Calculated properties

Within PBE, Sn2S3Te (Ima2) is found to have a density of 4.749 g/cm³, a mean distance to the nearest neighbour of 2.661 Å, a lattice constant a of 7.912 Å, a lattice constant b of 10.78 Å, a lattice constant c of 7.562 Å and a mean distance from Te to its 3 nearest neighbours of 2.918 Å.
TaNbN2 (C2) was studied in PBE, where its density equals 11.45 g/cm³, its mean distance to the nearest neighbour equals 2.219 Å, its lattice constant a equals 4.121 Å, its lattice constant b equals 10.31 Å, its lattice constant c equals 6.516 Å and its β of the conventional cell equals 108.4 °.